Calculated properties

bare TiN(100) surface, surface Ti atom (bonded to 5 N, and to N of the adsorbate; level with the adsorbate-free surface's top heavy atom; one of 3 alike) beside the adsorbed product of the step W(NtBu)2(NMe2)2 → W(NtBu)2(NMe2)* + NMe2*, adsorbed at a surface density of 0.86 × 10¹⁴ per cm² by RPBE ΔSCF on r2SCAN+rVV10 geometries (remark: its lab check passed, but had no case like this; the product may have lower forms) → XPS chemical shift of Ti 2p3/2 from the substrate component 0.18 eV
fluorinated monoclinic HfO2(001) surface with 7.6 bridging F atoms per nm², Ti atom (bonded to 4 Cl, and to O of the surface) of intact adsorbed TiCl4, adsorbed at a surface density of 0.95 × 10¹⁴ per cm² by HSE06 ΔSCF on r2SCAN+rVV10 geometries (remark: not checked against measurements; one of several forms of this termination; the surface is metastable, as it has a lower form; less sure, as electrons probably drifted into a level that the hole pulls down; less sure for a transition metal in a compound) → XPS chemical shift of Ti 2p3/2 vs. Ti bonded to 4 Cl in TiCl4(g) -0.83 eV
bare anatase TiO2(101), surface Ti atom (bonded to 5 O, and to N of the adsorbate; 0.7 Å below the adsorbate-free surface's top heavy atom) beside intact adsorbed N2H4, coverage 0.86 per nm² by r2SCAN ΔSCF on r2SCAN+rVV10 geometries (remark: less sure, as electrons probably drifted into a level that the hole pulls down; less sure for a transition metal in a compound) → XPS chemical shift of Ti 2p3/2 from the substrate component -0.16 eV, ΔBE_final(Ti 2p3/2) vs. substrate peak 0.06 eV
clean (0001) face of Al2O3 in the alpha phase, Ti atom (bonded to 4 O, and to 3 O of the surface) of intact adsorbed Ti(OMe)4, adsorbed at a surface density of 0.73 × 10¹⁴ per cm² by PBEsol ΔSCF on r2SCAN+rVV10 geometries (remark: not checked against measurements; less sure, as electrons probably drifted into a level that the hole pulls down; less sure for a transition metal in a compound) → core-level Ti 2p3/2 binding-energy shift (relative to Ti bonded to 4 O in gaseous Ti(OMe)4) 0.74 eV
bare C54-TiSi2(001), surface Ti atom (bonded to 8 Si, and to Cl of the adsorbate; 0.1 Å above the adsorbate-free surface's top heavy atom; one of 4 alike) beside reacted GeCl4 (split into Ge (on Si) and 4 × Cl (on Ti)), coverage 0.64 per nm² by RPBE ΔSCF on r2SCAN+rVV10 geometries (remark: its lab check passed, but had no case like this; the thin slab distorts; the surface is metastable, as it has a lower form; other products may be lower) → XPS chemical shift of Ti 2p3/2 from the substrate component 0.82 eV